First-principles data

## Al2Rh5Si [Pbam]
r2SCAN meta-GGA results
first-neighbor distance r(Rh–Si): 2.36 angstrom
first-neighbor distance r(Rh–Al): 2.50 angstrom

## AuBa2Sb [P4/mmm]
HSE06 hybrid DFT results
theoretical band gap with SOC: 0.00 eV

## Ga4Au3Ca [P4/mmm]
r2SCAN meta-GGA results
elastic stiffness constant C11: 106 GPa
elastic stiffness constant C12: 58.2 GPa
elastic stiffness constant C13: 80.9 GPa
elastic stiffness constant C33: 113 GPa
elastic stiffness constant C44: 24.8 GPa
elastic stiffness constant C66: 17.8 GPa

## Ga2CuPd2La [Cmmm]
r2SCAN meta-GGA results
atomic volume: 17.8 Å3/atom

## Y3AgGa2 [P4/mmm]
r2SCAN meta-GGA results
ρλ product along the least favorable axis: 25.5 ×10⁻¹⁶ Ω m²

## Ir3MnLa2As4 [P-4m2]
r2SCAN meta-GGA results
N(EF): 0.39 per eV per atom

## ScAgAu2Al2 [P-3m1]
r2SCAN meta-GGA results
Sc 3d PDOS per atom integrated over occupied states: 1.9
occupied Sc 3d band centre relative to EF: -2.22 eV
Ag 4d PDOS per atom integrated over occupied states: 9.8
occupied Ag 4d band centre relative to EF: -5.53 eV
Au 5d PDOS per atom integrated over occupied states: 9.6
occupied Au 5d band centre relative to EF: -5.65 eV

## W2EuTlO8 [C2/c]
r2SCAN meta-GGA results
site-projected magnetic moment of Eu: 5.95 μ_B

## LaZrSbO6 [P312]
r2SCAN meta-GGA results
compression modulus: 137 GPa

## YCuGa4 [Cmcm]
r2SCAN meta-GGA results
mean Bader effective charge QB of Y: 1.61 e
mean Bader effective charge QB of Cu: -0.55 e
mean Bader effective charge QB of Ga: -0.27 e

## IrNbGe [Pnma]
r2SCAN meta-GGA results
ħω_p: 1.81 eV
rms Fermi velocity ⟨v_F²⟩^(1/2): 3.22 ×10⁵ m/s
resistivity–mean free path product (ρλ): 49.6 ×10⁻¹⁶ Ω m²
lowest plasma frequency ωp: 1.52 eV
ħω_p (max): 1.99 eV
figure of merit ρλ along the optimal transport axis: 41.9 ×10⁻¹⁶ Ω m²

## Co5Ca2B4 [Fmmm]
r2SCAN meta-GGA results
atomic volume: 11.2 Å3/atom